Calculated properties

When Ti diffusion along the coincidence interface of Ru(0001) with O-terminated α-quartz SiO2(0001) (13:4 supercell match, relative rotation 13.9°, with the strain (-0.9% and -0.9%) applied to SiO$_2$) is calculated with RPBE (remark: the same calculation in r2SCAN missed its lab check; an idealized interface; may depend on the cell's width; metastable, as the host can rebuild around the defect), the energy of the Ti interstitial or interstitialcy above the most stable state of Ti there is 0.00 eV.